Calculated properties

Crystal; Symmetry; Method; Remark; Energy of formation [eV/atom]
orthorhombic TaGe; Cmcm; MS-B86bl; -; -0.10
orthorhombic Mo5CrV4; Amm2; r2SCAN; -; -0.08
Co2RhAl3; Cmmm; r²SCAN+rVV10; -; -0.72
rhombohedral RhNaCl6; R-3; r2SCAN; -; -0.85
trigonal HfNbC; P3m1; RPA@r²SCAN; -; -0.62
trigonal ordered GaTe0.125Se0.875; P3m1; rVV10; -; -0.52
tetragonal TiAu2Li2S4; I-42m; SG4; doubtful: it includes the strain energy of another functional's geometry; -0.80
WP4; C2/m; vdW-DF3-opt1; -; -0.22
hexagonal SbTeCl; P6_3mc; PET-OMAD-S+D3(BJ) (machine-learned potential); -; -0.47
monoclinic ordered VS1.5Se0.5; Pm; OFR2; doubtful: it includes the strain energy of another functional's geometry; -0.96
InAl2P2N; P3m1; PBEsol; -; -0.43
monoclinic Pb2Si2CGe3; Cm; HSE06; -; 0.46